First-principles data

An O atom (of a hydroxyl; neighbours In at 2.25 Å (which has 6 O), Ga at 2.28 Å (5 O), In at 2.29 Å (4 O); H at 1.003 Å; 1.0 Å from the defect) at interstitial H (charge -1; as a hydroxyl; nearest metals In at 2.6 Å, In at 2.6 Å, In at 2.7 Å, Ga at 2.8 Å and Ga at 2.9 Å) in amorphous In-Ga mixed oxide with a molar In-to-Ga ratio of 3:1 was studied in HSE06 on r²SCAN geometries (remark: such values missed their lab check; a learned potential made the glass; it may ionize in a larger cell; metals trap two of the electrons, and in HSE06 such forms are almost never as stable as charge +1), where its C_Q(¹⁷O) equals 4.92 MHz and its quadrupolar asymmetry parameter ηQ equals 0.64. Within LAK on r²SCAN geometries, an O atom (neighbours Ga at 1.82 Å (which has 4 O), Ga at 1.86 Å (5 O), Ga at 2.29 Å (5 O); 2.46 Å from the defect) at an O vacancy (charge +1; the missing O was bonded to 3 Ga; nearest metals Ga at 1.7 Å, Ga at 2.0 Å, Ga at 2.8 Å, Ga at 3.1 Å and Ga at 3.4 Å) in amorphous Ga2O3 (remark: a learned potential made the glass; it may ionize in a larger cell; this form is never the stable one in HSE06) is found to have a l = 0 component of the spin population in the atom's PAW augmentation sphere of 0.008 electrons and a l = 1 projected spin population in the atom's PAW augmentation sphere of 0.038 electrons. Within PBEsol on r²SCAN geometries, Ta diffusion by exchange with a vacancy in Al3Ti [#139] (substituting for Al, as a complex with a vacant Al site) (remark: not checked against measurements; a lower, disordered structure isn't counted; the host rearranges differently round the pair and the lone vacancy) is found to have a vacancy–solute binding energy, positive for attraction of 0.36 eV. Within HSE06 ΔSCF on r²SCAN+rVV10 geometries, a surface Ga atom (bonded to 4 O, and to F of the adsorbate; 1.1 Å below the adsorbate-free surface's top heavy atom) beside the adsorbed product of the step O-H* + WF6 → O-WF5* + HF on amorphous InGaZnO4 with 6.9 OH per nm² (coverage 0.86 per nm²) (remark: its lab check passed, but had no case like this; one small patch, and a learned potential made the glass; the surface is metastable, as it has a lower form; the product may have lower forms) is found to have a gallium 2p3/2 core-electron binding energy shift (ΔCEBE) from the same level in the substrate of 0.80 eV. Within r²SCAN+rVV10, ZrO2 (polar orthorhombic, Pca2_1) co-doped with Al on 6.25% and Ga on 6.25% of cation sites, with charge-compensating vacancies on 3.12% of the O sublattice (unstressed, disorder represented by a single Zr28Al2Ga2O62 quasirandom cell) (remark: the polar phase is strongly distorted) is found to have a Bader charge of Al (average) of 2.59 e, a Bader charge of Zr (average) of 2.68 e, a Bader charge of Ga (average) of 2.00 e and a Bader charge of O (average) of -1.36 e. The reaction O-H* + Ru(EtCp)2 → O-Ru(EtCp)* + EtCpH (Ru(EtCp)2 = bis(ethylcyclopentadienyl)ruthenium) at a full inhibitor layer of acetic acid (bound by AcOH + OH* → C2H3O2* + H2O; 6.7 per nm²), less one molecule per cell, on a-HfO2 (6.7 OH/nm²) (1.19 nm² periodic slab, gas held at 10 Pa) was studied in transition-state theory on ωB97M-V//r²SCAN+rVV10 (remark: not checked against measurements; a surface atom is drawn up, over an unknown barrier; an unconfirmed saddle; one patch of a glass that a learned potential made; other bonds change too; with estimated vibrations), where its log10 of the net rate per site in s⁻¹ at 150 °C, ignoring competing reactions equals -28.1, its log10 of the net rate per site in s⁻¹ at 250 °C, ignoring competing reactions equals -23.0 and its log10 of the net rate per site in s⁻¹ at 350 °C, ignoring competing reactions equals -19.6. perovskite (SrTiO3)_4 containing 1 Sr-site La and 1 Ti-site Al (most stable configuration found, fully relaxed cell, P2 symmetry) was studied in r²SCAN+rVV10 (remark: not checked against measurements), where its ECN of La equals 11.0, its maximum lanthanum offset with respect to its site in the ideal structure equals 0.09 Å, its average Ti–ligand bond length equals 1.948 Å, its minimum first-shell bond length R_min of Ti equals 1.926 Å, its ECN of Ti equals 6 and its maximum titanium offset with respect to its site in the ideal structure equals 0.03 Å. the gas-phase dissociation toluene⁺ → C7H7⁺ (SMILES Cc1[c]cccc1) + H was studied in ωB97M-V//ωB97X-D3(BJ) (remark: not checked against measurements), where its D(0 K) equals 4.02 eV. the reaction Ni(CO)3* → Ni(CO)2* + CO* on Ni/Si-terminated NiSi(111) was studied in rev-vdW-DF2 (remark: this method missed its lab check), where its Ea from the adsorbed reactant equals 0.00 eV. Within transition-state theory on r²SCAN+rVV10, the reaction Hf(NMe2)4 → C8H23HfN4* + H* (by C-H scission; Hf(NMe2)4 = tetrakis(dimethylamido)hafnium) at a full inhibitor layer of 2,2,6,6-tetramethyl-3,5-heptanedione (enol) (bound by Hthd → C11H19O2* + ½ H2; 1.3 per nm²) on bare copper(111) (1.48 nm² periodic slab, gas held at 10 Pa) (remark: not checked against measurements; assumes that the H is carried off; the inhibitors move aside, over an unknown barrier; with estimated vibrations) is found to have a log10 of the net rate per site in s⁻¹ at 150 °C, ignoring competing reactions of -6.9, a log10 of the net rate per site in s⁻¹ at 250 °C, ignoring competing reactions of -6.6 and a log10 of the net rate per site in s⁻¹ at 350 °C, ignoring competing reactions of -6.4. the gas-phase dissociation SiHMeCl → SiHMe + Cl was studied in PBE0-D3(BJ)//ωB97X-D3(BJ) (remark: not checked against measurements), where its dissociation energy at 0 K equals 3.94 eV. The reaction Al* + 3 HCl(g) + PMe3(g) → Al vacancy holding 3 H + AlCl3(PMe3)(g) at a top Al atom (originally bonded to 3 O) on clean amorphous Al2O3 surface (lateral cell area of 1.11 nm²) was studied in RPBE//r²SCAN+rVV10 (remark: not checked against measurements; one patch of a glass that a learned potential made), where its ΔE_rxn per atom removed (overall reaction) equals -3.04 eV.